Hf-site Ga near the a-HfO₂/a-InGa₃Zn₂O₈ interface, at a depth of 0.8 Å in amorphous HfO₂ from interface 2, 6-fold coordinated by O | hybrid DFT (HSE06) (remark: one site in one model; involves a charge at which the stack's own anions bond to each other; this method missed its lab check) | defect level (+1/-1) above E_V of a-InGa₃Zn₂O₈: 1.27 eV | E_c − E(+1/-1), amorphous InGa₃Zn₂O₈: 1.59 eV | defect level (+1/-1) above E_V of a-HfO₂: 1.20 eV | E_c − E(+1/-1), amorphous HfO₂: 4.35 eV
O-site N near the a-Al₂O₃/a-InGa₃Zn₂O₈ interface, z = 0.2 Å into amorphous InGa₃Zn₂O₈, with z = 0 at interface 1 | hybrid DFT (HSE06) (remark: one site in one model; a metastable level; the glass itself may hold the carrier; this method missed its lab check) | defect level (+1/0) above E_V of a-InGa₃Zn₂O₈: 2.17 eV